formula	symmetry	system	method	remark	result
amorphous HfO2 with a surface OH density of 6.7 nm⁻²	-	O atom (in C9H21O3Ti; bonded to C and Ti; accepting an H bond from O; one of 2 alike) of the adsorbed product of the step O-H* + Ti(OiPr)4 → O-Ti(OiPr)3* + iPrOH, coverage 0.84 per nm²	r²SCAN ΔSCF on r²SCAN+rVV10 geometries	its lab check passed, but had no case like this; one small patch, and a learned potential made the glass; the product may have lower forms	O 1s binding energy (referenced to the vacuum level of the adsorbate-free surface, calibrated to one measured line) 535.32 eV; O 1s relative binding energy (substrate line set to zero) 0.98 eV; initial-state term of ΔEB(O 1s) relative to the substrate line 0.47 eV; core-hole screening contribution to the O 1s BE shift relative to the substrate signal 0.51 eV
orthorhombic (Pca2_1) ZrO2(001) ferroelectric capacitor with N-terminated HfN(111) electrodes at zero bias	-	8 cation planes thick, rock-salt HfN strained to fit the film, abrupt single-domain model, polarization counted from cubic fluorite, planes counted from the interface that the polarization points away from	r²SCAN+rVV10	not checked against measurements; an electrode reconstructed	g(EF) for cation layer 1 9.8e-05 per eV per cation; g(EF) for cation layer 2 5.9e-06 per eV per cation; g(EF) for cation layer 3 4.6e-07 per eV per cation; g(EF) for cation layer 4 2.8e-07 per eV per cation; g(EF) for cation layer 5 3.2e-06 per eV per cation; g(EF) for cation layer 6 3.9e-05 per eV per cation
NH2O⁻-mediated Si–P bond cleavage in SiH2(OH)–PH2 in water, a cluster model of phosphorus-doped silicon	-	3 further explicit waters, etchant at 1 mol/L, associative path	r²SCAN-D4/SMD//B3LYP-D4	this method missed its lab check	Gibbs energy of activation at 25 °C taken as the largest increase from the reactants or any preceding minimum 32.8 kJ mol⁻¹; log10 of the reaction rate per bond in 1/s from the Eyring equation at 25 °C with 1 M etchant 7.0
unpassivated Ni(111) surface	-	reaction AlMe3 → AlMe2* + Me* (dissociative adsorption), 0.83 nm² cell	r²SCAN+rVV10	-	q_Bader of the reacting Ni atom at the TS -0.12 e; q_Bader of the reacting Al atom at the TS 2.28 e; q_Bader of the reacting C atom at the TS -0.49 e
4H-CSi	#186	nearest-neighbor B_Si–Cl_C pair, 4H polytype, charge +1, spin 1/2, on the hexagonal site of C and the quasi-cubic site of Si, about C1 symmetry, nucleus: Si with 4 C at 1.89 to 1.90 Å and 1 Si at 2.64 Å, 2.64 Å from the atom with the most spin	HSE06	-	local spin population from Voronoi analysis 0.053 electrons; local s-channel spin population (PAW-sphere projection) 0.003 electrons; integrated p spin density inside the atomic PAW sphere 0.002 electrons; integrated d spin density inside the atomic PAW sphere 0.013 electrons
tetragonal MgSe2Zn	#115	Pb_Zn defect, an ordered alloy	r²SCAN+rVV10	-	Q_Bader(Pb), q = +2 1.04 e; Q_Bader(Pb), q = +1 0.95 e; Q_Bader(Pb), q = 0 0.90 e
HfO4Zr	#7	N_i defect, net spin 1 μB at charge +4 and 0 μB at charge +3, in a metastable form at charge +4	DD-r²SCAN	one charge is never the lowest (negative U); the host also self-traps holes; from an extrapolated curve; such barriers missed their lab check, and real ones can be far lower	classical h⁺ capture barrier (CCD curve crossing, q_initial = +3) 0.09 eV; non-radiative hole-capture barrier by Marcus theory, starting from charge state +3 0.10 eV
H2O adsorbed on Al/Ru-terminated RuAl(110)	-	-	detailed balance with unit sticking on rev-vdW-DF2	this method missed its lab check on binding energies	log10(k_des/s⁻¹) at 200 °C 9.8; log10(k_des/s⁻¹) at 300 °C 10.6; log10(k_des/s⁻¹) at 400 °C 11.1
bare Ge(100), with buckled dimers (p(2×2))	-	N atom (bonded to 2 C and Sn; one of 2 alike) of intact adsorbed Sn(NMe2)4, coverage 0.78 per nm²	HSE06 ΔSCF on r²SCAN+rVV10 geometries	its lab check passed, but had no case like this; at best metastable, as a reacted form is lower; less sure, as electrons probably drifted into a level that the hole pulls down	N 1s binding energy (referenced to the vacuum level of the adsorbate-free surface, calibrated to one measured line) 403.37 eV
amorphous In-Ga-Zn oxide (In:Ga:Zn = 2:3:1)	-	In atom (bonded to 5 O; 2.60 Å from the defect) at an O vacancy with one H 2.5 Å away (charge -1; as H on metal; the missing O was bonded to 2 In, 1 Ga and 1 Zn; the metals nearest to the vacant site are In at 1.6 Å, Ga at 1.7 Å, Zn at 2.3 Å, In at 2.6 Å and In at 3.5 Å)	r2SCAN	not checked against measurements; a learned potential made the glass; metals trap two of the electrons, and in HSE06 such forms are almost never as stable as charge +1; without the cell's charged background, about 0.2 eV higher per unit of positive charge; with the core hole its sign may differ	initial-state contribution to the In 1s binding energy shift from the average over In atoms in the defect-free film 0.00 eV; initial-state chemical shift of the In 1s XPS binding energy from the same atom's defect-free value -0.07 eV
gas-phase reaction B(CH3)3 + HBr → BBr(CH3)2 + CH4	-	-	ωB97M-V//ωB97X-D3(BJ)	-	Eckart tunneling correction factor for the highest transition state at 100 °C 1.8; Eckart tunneling correction factor for the highest transition state at 200 °C 1.4; Eckart tunneling correction factor for the highest transition state at 300 °C 1.3; Eckart tunneling correction factor for the highest transition state at 400 °C 1.2
the reaction AlI3* → AlI2* + I* on Al/Ir-terminated IrAl(110) precovered with 4.9 I per nm²	-	1.02 nm² cell	harmonic transition-state theory on rev-vdW-DF2	this method missed its lab check on clean surfaces' barriers; may be too fast, as any rise to the separated fragments isn't counted	base-10 logarithm of the forward reaction rate constant in s⁻¹ at 200 °C 7.5; base-10 logarithm of the forward reaction rate constant in s⁻¹ at 300 °C 8.4; base-10 logarithm of the forward reaction rate constant in s⁻¹ at 400 °C 9.0
zinc-blende GaAs	F-43m	B on Ga's site next to a vacancy of Ga, charge 0, spin 3/2, about Cs symmetry	DD-PBE0 on HSE06 geometries	the ground state is unsure	total spin-up minus spin-down population of the As atoms 2.55 electrons; total spin-up minus spin-down population of the B atoms 0.02 electrons; total spin-up minus spin-down population of the Ga atoms 0.43 electrons
elementary step CH2CHCCH* → CH2CHCC* + H* at the Si/Ti-terminated (0001) surface of Ti5Si3	-	-	r²SCAN+rVV10//rev-vdW-DF2	not checked against measurements; run without spin, with rev-vdW-DF2's change with spin added; the program warned about an electronic state	reaction energy with each species adsorbed separately -0.48 eV
α-Al2O3	-	Fe_i defect, in its lowest form at each charge	DD-r²SCAN	not checked against measurements	Ω_rel for q = +3 with EF at the valence-band maximum 12.9 Å3; V_rel (q = +3, EF = CBM) 37.0 Å3
(010)-oriented β-Ga2O3 with a hydroxylated surface (terminal OH: 5.8 × 10¹⁴ cm⁻², bridging OH: 5.8 × 10¹⁴ cm⁻²)	-	C atom (in C9H24HfN3; bonded to 3 H and N; one of 3 alike) of the adsorbed product of the step O-H* + Hf(NEtMe)4 → O-Hf(NEtMe)3* + HNEtMe, coverage 0.73 per nm²	PBEsol ΔSCF on r²SCAN+rVV10 geometries	not checked against measurements; the product may have lower forms	C 1s CLS referenced to C bonded to 3 H and N in free Hf(NMeEt)4, average of 4 like atoms -1.01 eV